harmonic transition-state theory on RPBE//rev-vdW-DF2 predicts that RuOF<sub>4</sub>* → RuOF<sub>3</sub>* + F* on Ru(0001) precovered with 7.9 NH/nm² (1.02 nm² cell) (remark: the barrier may be too high, as the path starts above the reactants' lowest state; the layer rearranges into a higher form than its reference, and a lower one may exist; may be too fast, as any rise to the separated fragments isn't counted) has a log10(reaction probability per collision from the gas) at 300 °C, site blocking by the layer ignored of 0.0.
harmonic transition-state theory on optB88-vdW//rev-vdW-DF2 gives the reaction MoH2Cp2* → MoHCp2* + H* on Mo(110) precovered with 11.4 O per nm² (1.75 nm² cell) (remark: the same calculation in rev-vdW-DF2 missed its lab check on clean surfaces' barriers; the layer has a lower arrangement that the search missed; the barrier may be far too high, as the path may not begin at the reactant's lowest pose; the layer rearranges into a higher form than its reference, and a lower one may exist; only an estimate, as no saddle converged; may be too fast, as any rise to the separated fragments isn't counted) a log10(reaction probability per collision from the gas) at 300 °C, site blocking by the layer ignored of 0.0.
harmonic transition-state theory on RPBE//rev-vdW-DF2 gives SiH<sub>3</sub>Cl* dissociation into SiH<sub>2</sub>Cl* and H* on the Si-terminated (112) surface of tetragonal WSi<sub>2</sub> with 6.4 preadsorbed Br atoms per nm² (1.24 nm² cell) (remark: the layer has a lower arrangement that the search missed; the surface itself rearranges; the layer rearranges into a higher form than its reference, and a lower one may exist) a log10(reaction probability per collision from the gas) at 300 °C, site blocking by the layer ignored of -22.5.
harmonic transition-state theory on optB88-vdW//rev-vdW-DF2 gives the surface reaction Rh(hfac)(CO)<sub>2</sub>* -> Rh(hfac)(CO)* + CO* over the (111) facet of Rh precovered with 11.4 Al per nm² (1.57 nm² cell, hfac: hexafluoroacetylacetonate) (remark: the same calculation in rev-vdW-DF2 missed its lab check on clean surfaces' barriers; the layer has a lower arrangement that the search missed; the surface itself rearranges; the search may have missed a lower arrangement of the layer; may be too fast, as any rise to the separated fragments isn't counted) a log10 of the fraction of gas-phase collisions with the surface that lead to reaction at 300 °C of 0.0.
harmonic transition-state theory on r²SCAN+rVV10//rev-vdW-DF2 gives O<sub>2</sub>_ads → 2 O_ads on Ir(111) (preadsorbed Cp, 1.9 nm⁻²) (1.61 nm² cell) (remark: the same calculation in rev-vdW-DF2 missed its lab check on clean surfaces' barriers; the layer has a lower arrangement that the search missed; any barrier to entering the layer is left out) a log10(reaction probability per collision from the gas) at 300 °C, site blocking by the layer ignored of 0.0.